tetragonal WTa2B2 in P4/mbm was studied in DFT-r2SCAN, where its interband contribution to ε2 at 3 eV equals 19 and its interband contribution to ε2 at 5 eV equals 14. Within DFT-r2SCAN, SrCaNi2 in Amm2 is found to have an electronic density of states at the Fermi level N(EF) of 0.55 per eV per atom. Within DFT-HSE06, monoclinic TmSO5H in P2_1/c (remark: 4f levels left out) is found to have a computed smallest valence-to-conduction band separation at the same k-point of 7.78 eV. Within DFT-r2SCAN, SrPtWO6 in P312 is found to have a B/G of 2.53, a speed of sound (longitudinal) of 4.64 km s⁻¹, a transverse elastic wave velocity vt of 2.36 km s⁻¹, an average acoustic velocity of 2.64 km s⁻¹, a Debye temperature (ΘD) of 326 K and a glass limit of κ_lat of 0.89 W/(m K). orthorhombic Al11Mg3 in Immm was studied in DFT-r2SCAN, where its formation energy from the elements equals 0.07 eV/atom. K2CaSnBr6 in R3 was studied in r2SCAN+rVV10, where its mh* (ab plane) equals 2.4 mₑ and its c-axis hole effective mass equals 2.4 mₑ. Within r2SCAN+rVV10, orthorhombic ZnBaSe2 in Pmc2_1 is found to have a computed smallest valence-to-conduction band separation at the same k-point of 1.51 eV. BaPbGa4O8 in Imm2 was studied in r2SCAN + spin-orbit coupling, where its r2SCAN band gap with spin-orbit coupling equals 3.75 eV. Within DFT-r2SCAN, cubic Cr2WTa in Fm-3m is found to have an average Ta Bader charge of 0.58 e, an average W Bader charge of -0.58 e and an average Cr Bader charge of 0.00 e. rhombohedral InAuPdLa in R3m was studied in DFT-r2SCAN, where its density of states at the Fermi level with spin-orbit coupling equals 0.61 per eV per atom. Within DFT-r2SCAN, orthorhombic Pt6Pd5Mn in Immm is found to have a number of electrons in occupied 3d states per Mn atom of 5.4, a normalized first moment of the occupied Mn 3d projected density of states about EF of -2.82 eV, a number of electrons in occupied 4d states per Pd atom of 9.3, a normalized first moment of the occupied Pd 4d projected density of states about EF of -2.81 eV, a number of electrons in occupied 5d states per Pt atom of 9.0 and a normalized first moment of the occupied Pt 5d projected density of states about EF of -3.15 eV. Within DFT-HSE06, cubic WCu3Se4 in P-43m is found to have a computed single-spin-channel band gap of 2.23 eV. cubic ZnAuAgTi in F-43m was studied in DFT-r2SCAN, where its average volume of titanium atoms by Bader partitioning equals 10.4 Å^3, its average volume of silver atoms by Bader partitioning equals 18.3 Å^3, its average volume of gold atoms by Bader partitioning equals 22.7 Å^3 and its average volume of zinc atoms by Bader partitioning equals 12.9 Å^3. Mg7Al3 in C2/m was studied in DFT-r2SCAN, where its volume per atom equals 20.3 Å³/atom. Within r2SCAN+rVV10, CaV2F12 in P-1 is found to have a shear modulus of 10.3 GPa, an elastic modulus (E) of 25.9 GPa, a Poisson's ratio ν of 0.26, a crystallographic density Dx of 3.10 g/cc, a bulk modulus −V(∂P/∂V) of 17.5 GPa and a Ranganathan–Ostoja-Starzewski anisotropy index of 1.9. triclinic Sn13Co2 in P-1 was studied in DFT-r2SCAN, where its Co-3d N(EF) per eV per Co atom equals 0.54, its Sn-5s N(EF) per eV per Sn atom equals 0.060 and its Sn-5p N(EF) per eV per Sn atom equals 0.25. trigonal AuLaAs in P3m1 was studied in DFT-r2SCAN, where its number of electrons in occupied 4s states per As atom equals 1.6, its normalized first moment of the occupied As 4s projected density of states about EF equals -11.73 eV, its number of electrons in occupied 4p states per As atom equals 3.8 and its normalized first moment of the occupied As 4p projected density of states about EF equals -3.68 eV. trigonal Co2Eu3H12 in P-3m1 was studied in DFT-r2SCAN, where its net magnetization equals 1.45 T and its spin polarization ratio at the Fermi level equals 100 %. Within DFT-HSE06, rhombohedral CsAtF2 in R-3m is found to have a computed smallest valence-to-conduction band separation at the same k-point of 3.27 eV, a computed band gap with SOC of 2.62 eV and a computed SOC-corrected minimum direct gap of 2.64 eV. monoclinic Ni(H2PO2)2·6H2O in C2/c was studied in r2SCAN+rVV10, where its average volume of nickel atoms by Bader partitioning equals 8.8 Å^3, its average volume of hydrogen atoms by Bader partitioning equals 3.6 Å^3, its average volume of phosphorus atoms by Bader partitioning equals 4.6 Å^3 and its average volume of oxygen atoms by Bader partitioning equals 16.7 Å^3. tetragonal CsClF4 in I4/mcm was studied in r2SCAN shifted to the HSE06 gap, where its absorption threshold for vertical transitions at α = 1 μm⁻¹ equals 5.83 eV, its computed absorption onset relative to the band gap equals 0.25 eV, its absorption threshold for vertical transitions at α = 10 μm⁻¹ equals 6.58 eV, its direct-transition absorption coefficient α(589 nm) equals 0.00 per μm and its theoretical maximum power conversion efficiency of a 0.5 μm thick solar cell from direct absorption equals 0.0 %. monoclinic VLi3F6 in C2/c was studied in r2SCAN+U, where its c-axis hole effective mass equals 37 mₑ. Within r2SCAN+rVV10 shifted to the HSE06 gap, orthorhombic AuFrPo in Pmma is found to have a computed absorption onset relative to the band gap of 0.41 eV, an absorption threshold for vertical transitions at α = 10 μm⁻¹ of 2.43 eV and a theoretical maximum power conversion efficiency of a 0.5 μm thick solar cell from direct absorption of 18.2 %. monoclinic Au2PtSr8 in C2/m was studied in DFT-r2SCAN, where its Sr-4d N(EF) per eV per Sr atom equals 0.63, its Pt-5d N(EF) per eV per Pt atom equals 0.061 and its Au-5d N(EF) per eV per Au atom equals 0.031.